Calculated properties

| Formula | Functional | Remark | Reaction energy (each species adsorbed separately) [eV] |
|---|---|---|---|
| *NHNH → *NHN + *H on the N/Ti-terminated TiN(100) facet | optB88-vdW//rev-vdW-DF2 | not checked against measurements | 0.84 |